DFT results

crystal  space group  system  theory  volume [Å^3/atom]
Ti3Zn2Ga  P4/mmm, No. 123  -  HSE  15.4
YIn4N5  I-4m2, No. 119  -  PET-MAD-S 1.6 (machine-learned potential)  16.1
PdCuPO  P4/nmm, No. 129  -  MACE-MPA-0 (machine-learned potential)  15.5
LaHf2CoIr  Cmcm, No. 63  -  r2SCAN+rVV10  20.8
Nb2GaAl3  R-3m, No. 166  pressure: 9 GPa  HSE  14.7
BaIr2Cu  R3m, No. 160  -  GGA-PBEsol  22.2
TaNb3Se2  P4mm  -3% biaxial strain in the (001) plane  r2SCAN+D3(BJ)  18.1
MgYGaGe2  P3m1, No. 156  -  DFT-LDA  20.7
Zn2Sn3O8  C2/m, No. 12  -  MACE-MPA-0 (machine-learned potential)  12.9
CaMg2Zn3  P4/mmm  -  GGA-PBEsol  19.2
Zn4GeSe5  I4  -  r²SCAN  20.6
Mg2PtZn  Fm-3m, No. 225  -  PET-MAD-S 1.6 (machine-learned potential)  16.0